{"formula": "NaNdPt4", "sg": "F-43m", "xc": "RPBE", "RPBE ΔΔE_ads (O − OH) [eV]": 0.68}
{"formula": "2H Cu3Al martensite", "xc": "RPBE", "RPBE ΔΔE_ads (O − OH) [eV]": 0.22}